Computed values

Al in Fm-3m, cleavage through a sheet of Ga on Al sites in the (111) plane, 3.63 Ga per nm² or 1 per 4 primitive cells of the plane, neutral cell, cut between atomic planes 2.30 Å apart
functional: DFT (r2SCAN)
remark: not checked against measurements
relaxed work of separation (both faces together): 1.737 J/m²

Cu in Fm-3m, cleavage through a sheet of Mn on Cu sites in the (111) plane, 4.52 Mn per nm² or 1 per 4 primitive cells of the plane, neutral cell, cut between atomic planes 2.06 Å apart
functional: RPBE on rescaled r2SCAN geometries
remark: not checked against measurements
relaxed work of separation (both faces together): 2.22 J/m²

Co in P63/mmc, hexagonal, (0001) cleavage through a layer of substitutional As on Co sites, arsenic sheet concentration 4.78/nm², equivalent to 1 in every 4 primitive planar cells, neutral supercell, split at an interlayer distance of 1.98 Å
functional: DFT-PBEsol
remark: not checked against measurements
relaxed work of separation (both faces together): 4.01 J/m²

TaN in Fm-3m, cubic, cleavage fracture on (100) planes, cut between atomic planes 2.20 Å apart, with Ta and N outermost on both sides, reconstructed in a cell of 4.40 × 4.40 Å
functional: RPBE on rescaled r2SCAN geometries
remark: not checked against measurements; may be of another magnetic state; in r2SCAN the structure is unstable, or nearly so, even before it's strained; may depend on the slab's thickness
relaxed work of separation (both faces together, for the lowest structure found in r2SCAN): 1.256 J/m²